Calculated properties

With r²SCAN, we obtain for Gd on the Ba site (Gd(Ba)) in scheelite-type WBaO4 (12.5% Gd) a maximum local spin moment of 6.985 μB.
Calculations on an atomically thin sheet of VZrTe4 (P2/m, No. 10) (1 layer) with r2SCAN+D3(BJ) yield a maximum local spin moment of 1.815 μB.
With SCAN, we obtain for AlFeLi2O4 (Pmn2_1, No. 31) a maximum local spin moment of 4.035 μB.
With GAM, we obtain for ZnCuP2O7 (C2, No. 5) a maximum local spin moment of 0.605 μB.
Calculations on the (11-20) face of PbMnTeO6 (P312, No. 149) (10.2 Å film) with LDA+U (remark: not the ground state) yield a maximum local spin moment of 3.012 μB.
With r2SCAN+D3(BJ)-ATM, we obtain for ZnIn2VO6 (P1) a maximum local spin moment of 0.804 μB.
Calculations on RbNdS2 (R-3m) with PBEsol+SOC yield a maximum local spin moment of 2.834 μB and a highest atom-resolved orbital moment mL in absolute value of 1.865 μB.
With AK13, we obtain for AlCoMn2 (F-43m, No. 216) a maximum local spin moment of 3.683 μB.